Calculated properties

lone Ru ad-atom on Pt(111) by r2SCAN+rVV10 (remark: this method missed its lab check on barriers) -> hopping diffusion barrier in the easiest direction 0.251 eV
single molybdenum adatom on Cu(100) whose surface layer is a quarter Al by DFT-PBEsol (remark: not checked against measurements; the added element's arrangement is assumed) -> hopping diffusion barrier in the easiest direction 0.664 eV, barrier for exchange with a surface atom 0.374 eV
single Ti adatom on monolayer MoS₂ by DFT-PBEsol (remark: the same calculation in r2SCAN+rVV10 missed its lab check on barriers; the adatom is metastable, as it's lower once it enters or rearranges the surface; it may sink or react before it hops; assumes that the spin changes freely along the path; functionals disagree on its spin) -> hopping diffusion barrier in the easiest direction 0.764 eV
lone Rh ad-atom on Ta(100) by RPBE (remark: the same calculation in r2SCAN+rVV10 missed its lab check on barriers) -> hopping diffusion barrier in the easiest direction 1.850 eV, barrier for exchange with a surface atom 2.151 eV
a single Co adatom on bare AlN(10-10) by r2SCAN+rVV10 (remark: this method missed its lab check on barriers; functionals disagree on its spin) -> hopping diffusion barrier in the easiest direction 0.342 eV, hopping diffusion barrier in the second easiest direction 1.262 eV
Ag/Ag(111), single adatom by DFT-PBEsol (remark: the same calculation in r2SCAN+rVV10 missed its lab check on barriers) -> hopping diffusion barrier in the easiest direction 0.068 eV
single W adatom on Al(1 ML, pseudomorphic)/Ru(0001) by r2SCAN+rVV10 (remark: not checked against measurements; functionals disagree on its spin; the added element's arrangement is assumed) -> hopping diffusion barrier in the easiest direction 0.271 eV
isolated Cu adatom on W(110) under 1.5% biaxial tensile strain by r2SCAN+rVV10 (remark: not checked against measurements) -> hopping diffusion barrier in the easiest direction 0.338 eV